At the DFT-HSE06 level, tetragonal lithium tetraborate [I4$_1$cd] shows a computed minimum direct band gap of 8.10 eV. As measured, it has an optical gap of 7.3 eV (absorption edge).